Computed values

- gaseous GeCl2(OtBu), name: (tert-butoxo)dichlorogermanium: r2SCAN-D4//ωB97X-D3(BJ) (remark: not checked against measurements; the ion is at best metastable) ionization energy (adiabatic) 7.77 eV
- gaseous PtF5, name: platinum pentafluoride: ωB97M-V//ωB97X-D3(BJ) (remark: not checked against measurements; far from the other functionals) ionization energy (adiabatic) 13.25 eV
- gaseous BH2(SMe2), name: (dimethyl sulfide)dihydridoboron: ωB97M-V//ωB97X-D3(BJ) (remark: not checked against measurements) ionization energy (adiabatic) 5.80 eV
- gaseous CHFI, name: fluoroiodomethyl radical: B2GP-PLYP-D3(BJ)//ωB97X-D3(BJ) ionization energy (adiabatic) 8.07 eV